crystal	system	functional	remark	net Co loading per cycle at T = 400 °C [atoms/nm²]	net Si loading per cycle at T = 400 °C [atoms/nm²]
CoSi₂ growth by thermal ALD on mixed Co/Si-terminated CoSi₂(110) with the pulse sequence Co(C5H5)(CO)2–Si₂Cl₆–H₂	doses: 10 Pa for 2 s then 100 Pa for 10 s then 100 Pa for 10 s, with 5 s purges	a mean-field microkinetic model on r²SCAN+rVV10//rev-vdW-DF2 (worse than guessing on published processes)	this model missed its lab check; the precursor already loosens a ligand as it lands; the model has no sink for the precursor's carbon, so any that stays limits growth; self-limited growth, off the film's composition, with solid C favoured	0.27	0.27